formula; symmetry; case; theory; remark; result
gaseous AlMe2(NSi2H6)⁻; -; doublet, anion of: (disilylamido)dimethylaluminium; ωB97X-D3(BJ); -; zero-point energy 3.479 eV
wurtzite aluminum nitride; P63mc; Al-site vacancy, charge 0, spin 3/2, about C3v symmetry, nucleus: Al with 4 N at 1.87 to 1.89 Å, 1.88 Å from the atom with the most spin, mean of 3 alike; DD-PBE0 on HSE06 geometries; -; "quadrupole coupling eQVzz/h of ²⁷Al 2.83 MHz; net spin on the atom (in its Voronoi cell) 0.003 electrons"
Mo; Im-3m; Mo vacancy; PBEsol + transition-state theory with r²SCAN vibrations; the same calculation in r2SCAN missed its lab check on diffusion in compounds, but not in pure metals; log10 of the defect's own diffusion coefficient in cm²/s at 300 °C -12.8
decomposition of the OH adsorbate to H and O adatoms on silicon-terminated NbSi2(10-12); -; -; harmonic transition-state theory on rev-vdW-DF2; this method missed its lab check on barriers; "log10 of the forward rate constant in s⁻¹ (200 °C) 5.3; log10 of the forward rate constant in s⁻¹ (300 °C) 6.7; log10 of the forward rate constant in s⁻¹ (400 °C) 7.6"
wurtzite-type Al0.67Sc0.33N with magnesium substituted on 4.17% and hafnium on 4.17% of the cation sites; -; stress-free, one quasi-random Al28Sc16Hf2Mg2N48 cell; r²SCAN+rVV10; -; longitudinal sound speed along c at open circuit 8.12 km/s
amorphous phase of In-Ga-Zn-O with 3:1:2 cation stoichiometry; -; "O atom (bonded to 2 In, 1 Ga and 1 Zn; 2.95 Å from the defect) at interstitial H (charge -1; as a hydroxyl; nearest metals Zn at 2.2 Å, In at 2.4 Å, In at 2.6 Å, In at 2.7 Å and Ga at 3.0 Å)"; LAK on r²SCAN geometries; "such values missed their lab check; a learned potential made the glass; metals trap two of the electrons, and in HSE06 such forms are almost never as stable as charge +1"; quadrupole coupling C_Q of ¹⁷O 3.18 MHz
HfO2(-111) (monoclinic, hydroxylated, terminal OH 2.3/nm², bridging OH 2.3/nm²); -; "band of the skeletal bend at C bonded to Mo and O (mixed with the skeletal bend at Mo bonded to five C and O; skeletal bend at O bonded to C and Hf; the 3rd highest in wavenumber of 3 such; 4 modes per cell) at the reacting site after the step Mo(CO)6 → Mo(CO)5* + CO, 1.3 nm² cell"; PBEsol; "not checked against measurements; the product may have lower forms; rough, from few k-points"; infrared intensity (per cell, summed over both in-plane directions) 110 km/mol
Si(100)-(2×1), with one Cl on each dimer atom; -; "etch step Cl2(g) → Cl (held as an anion, near the surface but with no covalent bond to it) + Cl (on the site's own Si and its neighbour Si), with the surface's Si-Si (the named bond) parted (the first reaction of Cl2 near the Si-Si dimer bond of (*Ge)2(*SiCl)SiCl; Ge in place of two of the site's Si neighbours), 1.18 nm² cell"; transition-state theory on RPBE//r²SCAN+rVV10; "r2SCAN+rVV10 missed its lab check on barriers; another bond may react more easily"; "log10 of the rate of crossing the barrier in s⁻¹ (from the gas at 1 Torr, per free site, 25 °C) -19.8; log10 of the rate of crossing the barrier in s⁻¹ (from the gas at 1 Torr, per free site, 250 °C) -10.2; log10 of the rate of crossing the barrier in s⁻¹ (from the gas at 1 Torr, per free site, 600 °C) -5.0"
amorphous phase of In-Ga-Zn-O with 4:2:3 cation stoichiometry; -; metal atom (of those within 4 Å) whose 1s level changes most at interstitial H (charge +1); LAK ΔSCF on r²SCAN geometries; "not checked against measurements; a learned potential made the glass; without the cell's charged background, about 0.2 eV higher per unit of positive charge; some sites aren't minima in HSE06; some sites include a lasting rearrangement of the glass"; "core-level In 3d binding-energy shift (relative to its element's mean in the defect-free film, mean over 9 sites where that is In) 0.14 eV; core-level In 3d binding-energy shift (relative to its element's mean in the defect-free film, lowest of 9 sites where that is In) -0.43 eV; core-level In 3d binding-energy shift (relative to its element's mean in the defect-free film, highest of 9 sites where that is In) 0.39 eV; core-level In 3d binding-energy shift (relative to its element's mean in the defect-free film, mean over the 5 sites where it's bonded to 5 O) 0.14 eV; core-level In 3d binding-energy shift (relative to its element's mean in the defect-free film, mean over the 3 sites where it's bonded to 6 O) 0.06 eV"
clean RuAl(110); -; "surface Ru atom (bonded to 6 Al and 4 Ru, and to 2 C of the adsorbate; 0.1 Å above the adsorbate-free surface's top heavy atom; one of 2 alike) beside intact adsorbed pyrrole, coverage 1.00 per nm²"; PBEsol ΔSCF on r²SCAN+rVV10 geometries; "its lab check passed, but had no case like this; its calibration, in a metal, may not carry over"; core-level Ru 3d5/2 binding energy (from the Fermi level, calibrated to one measured line) 278.92 eV
OH⁻-induced Si–N bond scission at the Si(OH)2-NH unit of the silicon nitride model ring Si(OH)2NH(SiH2NH)2 in water; -; 3 further explicit waters, etchant at 1 mol/L, associative path; r²SCAN-D4/SMD//B3LYP-D4; this method missed its lab check; "Gibbs energy of the reactant complex relative to the separated reactants (25 °C) -5.2 kJ/mol; Gibbs energy of the first transition state relative to the separated reactants (Si-O forms, 25 °C) 44.2 kJ/mol; Gibbs energy of the intermediate relative to the separated reactants (adduct, 25 °C) 30.2 kJ/mol; Gibbs energy of the second transition state relative to the separated reactants (Si-N breaks and 2 H transfers, 25 °C) 43.6 kJ/mol; Gibbs energy of the product complex relative to the separated reactants (25 °C) -53.2 kJ/mol"
amorphous In-Zn oxide (In:Zn = 1:5); -; "O atom (bonded to 1 In and 3 Zn; 3.50 Å from the defect) at an O vacancy (charge 0; the missing O was bonded to 1 In and 3 Zn; nearest metals Zn at 1.6 Å, Zn at 1.7 Å, In at 2.2 Å, Zn at 2.6 Å and Zn at 3.1 Å)"; HSE06 on r²SCAN geometries; "such values missed their lab check; a learned potential made the glass; the sign means little, as η is near 1"; quadrupole coupling C_Q of ¹⁷O -4.09 MHz
low-density non-crystalline InGaZnO4 (mass density 5.53 g/cm³); -; "O atom (bonded to 2 In and 1 Ga; 2.22 Å from the defect) at interstitial H (charge +1; as a hydroxyl; nearest metals In at 2.5 Å, Zn at 2.6 Å, In at 2.6 Å, Zn at 2.7 Å and Ga at 2.9 Å)"; HSE06 on r²SCAN geometries; "such values missed their lab check; a learned potential made the glass; includes a lasting rearrangement of the glass"; quadrupole coupling C_Q of ¹⁷O 5.75 MHz
Cu(Me-amd) adsorbed on Al-terminated θ-CuAl2(001); -; Me-amd: N,N'-dimethylacetamidinate; r²SCAN+rVV10//rev-vdW-DF2; "the same calculation in rev-vdW-DF2 missed its lab check on binding energies; some starts fell apart, so it may be short-lived"; "harmonic free energy of adsorption at 10 Pa (200 °C) -3.24 eV; harmonic free energy of adsorption at 10 Pa (300 °C) -2.93 eV; harmonic free energy of adsorption at 10 Pa (400 °C) -2.62 eV"
reaction Co(CH3NC(CH3)NCH2)(Me-amd)* → Co(Me-amd)* + CH3NC(CH3)NCH2* on Al/Co-terminated CoAl(110); -; Me-amd: N,N'-dimethylacetamidinate; harmonic transition-state theory on r²SCAN+rVV10//rev-vdW-DF2; "the same calculation in rev-vdW-DF2 missed its lab check on barriers; the energy of spin polarization is rev-vdW-DF2's; may be too high, as its change with spin is borrowed; only an estimate, as no saddle converged; the slab's lower magnetic state isn't used"; "log10 of the forward rate constant in s⁻¹ (200 °C) 4.7; log10 of the forward rate constant in s⁻¹ (300 °C) 5.9; log10 of the forward rate constant in s⁻¹ (400 °C) 6.7; log10 of the backward rate constant in s⁻¹ (300 °C, per site at unit coverages) 5.6"
aluminum; Fm-3m; free-standing wire, 1.28 nm across and running along [110],, 23 atoms per repeat; PBEsol on rescaled r²SCAN geometries; -; density of states at the Fermi level 0.510 states/(eV atom)